MACE-MPA-0 (machine-learned potential) predicts that ZnMgS₂ (space group No. 160) has an energy of formation of -1.1 eV/atom.
rMS-RPBEl predicts that Si₇C (space group No. 115) (at 10 GPa) has a density of states within about 0.2 eV of the Fermi level of 0.046 states/eV per atom.